According to GGA-PBEsol, neutral V_{Cd} in Rb2Cd2OSe2 (space group C2/m, monoclinic) (vs. pure elements, 28 atoms/cell) has a formation energy E_f of 3.5 eV.

According to r²SCAN, a neutral Ba interstitial in Ba3NiN2O (space group P4/mmm) (28-atom cell, from the pure elements) has a formation energy E_f of 3.6 eV.

According to HSE, neutral Al_{Co} in ScCo4Al8 (space group I4/mmm, tetragonal) (vs. pure elements, 26 atoms/cell) (remark: doubtful: it includes the strain energy of another functional's geometry) has a formation energy E_f of 0.2 eV.

According to PET-MAD-S 1.6 (machine-learned potential), neutral V_{Al} in Ca5Ag2Al (space group Fmmm, orthorhombic) (vs. pure elements, 32 atoms/cell) has a formation energy E_f of 1.0 eV.

At the r2SCAN+D4 level, neutral V_{S} in Cs2Zn3S4 (space group Ibam, orthorhombic) (vs. pure elements, 36 atoms/cell) (remark: doubtful: it includes the strain energy of another functional's geometry) shows a formation energy E_f of 3.7 eV.

At the HSE level, neutral V_{Zr} (next to 4 Si and 3 Zn) in Zr2ZnSi (space group Amm2, orthorhombic) (vs. pure elements, 28 atoms/cell) (remark: doubtful: it includes the strain energy of another functional's geometry) shows a formation energy E_f of 4.6 eV.

At the SG4 level, neutral V_{Sc} (next to 2 Sc, 2 Si and 10 Zn) in Sc2Zn3Si (space group Fmmm, orthorhombic) (vs. pure elements, 36 atoms/cell) (remark: doubtful: it includes the strain energy of another functional's geometry) shows a formation energy E_f of 3.0 eV.

According to r2SCAN+rVV10, neutral C_{i} in Sc3CoAl3Sn2 (space group P31m, trigonal) (vs. pure elements, 27 atoms/cell) has a formation energy E_f of 0.5 eV.

At the r2SCAN+SOC level, neutral Zn_{i} in La2Pd5Zn2 (space group P4/mmm, tetragonal) (vs. pure elements, 36 atoms/cell) (remark: doubtful: it includes the strain energy of another functional's geometry) shows a formation energy E_f of 1.0 eV.

At the PET-OMat-S (machine-learned potential) level, neutral V_{Co} in TiCoAl4 (space group Amm2, orthorhombic) (vs. pure elements, 36 atoms/cell) shows a formation energy E_f of 1.3 eV.

According to GGA-PBEsol, neutral V_{S} in LaYPS (space group R3m, rhombohedral) (vs. pure elements, 52 atoms/cell) has a formation energy E_f of 4.7 eV.

According to LDA, neutral V_{Se} (next to 1 Pt and 2 Sn) in a sheet of Sn2PtS4Se2 (vs. pure elements, 27 atoms/cell) (remark: doubtful: it includes the strain energy of another functional's geometry) has a formation energy E_f of 1.7 eV.

At the GGA-PBEsol level, neutral Ta_{Al} (12-fold site) in TaCoAl5 (space group P4/mmm, tetragonal) (vs. pure elements, 28 atoms/cell) shows a formation energy E_f of -0.2 eV.

At the GAM level, a neutral O vacancy (site 1 of 4) in Cu2ZnO4 (space group R3m) (28-atom cell, from the pure elements) (remark: doubtful: it includes the strain energy of another functional's geometry) shows a formation energy E_f of -0.3 eV.

According to r2SCAN+D3(BJ)-ATM, neutral V_{O} (site 1 of 2) in YScO3 (space group R3, rhombohedral) (vs. pure elements, 30 atoms/cell) has a formation energy E_f of 7.1 eV.

According to optB86b-vdW, a neutral P-on-Sb antisite (next to 1 Al and 3 In) in In4Al4P5Sb3 (space group Pm) (64-atom cell, from the pure elements) (remark: doubtful: it includes the strain energy of another functional's geometry) has a formation energy E_f of -0.7 eV.

According to GAM, neutral H_{i} in Rh2PdZn3 (space group P4/mmm, tetragonal) (vs. pure elements, 24 atoms/cell) (remark: doubtful: it includes the strain energy of another functional's geometry) has a formation energy E_f of 0.7 eV.

At the GGA-PBEsol level, neutral V_{Hf} (site 4 of 4) in Hf4Zr2C3N3 (space group Pmm2, orthorhombic) (vs. pure elements, 24 atoms/cell) shows a formation energy E_f of 5.4 eV.

According to optB88-vdW, neutral Al_{Si} in AgAlSiTe4 (space group I-4, tetragonal) (vs. pure elements, 35 atoms/cell) (remark: doubtful: it includes the strain energy of another functional's geometry) has a formation energy E_f of -0.7 eV.

At the GGA-PBEsol level, neutral V_{O} (next to 2 In and 1 Tl) in K2TlInO4 (space group P2/m, monoclinic) (vs. pure elements, 32 atoms/cell) shows a formation energy E_f of 3.2 eV.

At the WC level, neutral V_{Zr} in Mg2ZrO4 (space group C2/m, monoclinic) (vs. pure elements, 42 atoms/cell) (remark: doubtful: it includes the strain energy of another functional's geometry) shows a formation energy E_f of 16.9 eV.

At the PET-OMAD-S (machine-learned potential) level, neutral V_{Ti} (site 4 of 4) in Ti3Ru2 (space group P4/mmm, tetragonal) (Ru-rich case, periodic cell with 40 atoms) shows a formation energy E_f of 1.8 eV.

At the MS2 level, neutral V_{O} (next to 1 Si) in Hf2GeSiO8 (space group C2, monoclinic) (vs. pure elements, 24 atoms/cell) (remark: doubtful: it includes the strain energy of another functional's geometry) shows a formation energy E_f of 6.1 eV.

At the GGA-PBEsol level, neutral V_{I} in Rb2TeBr4I2 (space group I4/m, tetragonal) (vs. pure elements, 36 atoms/cell) shows a formation energy E_f of 1.4 eV.